{"formula": "I4/mmm MoSi2(110) on P63/mmc WSe2(0001)", "xc": "r2SCAN+rVV10", "shortest interfacial contact distance [angstrom]": 2.85, "interfacial dipole shift [eV]": 0.0437}
{"formula": "MgCN₂(011̄2) (R3̄m) with a TaO₂(100) (P4₂/mnm) overlayer, coincidence cell 2", "xc": "r2SCAN+rVV10", "shortest interfacial contact distance [angstrom]": 1.97, "interfacial dipole shift [eV]": 0.930}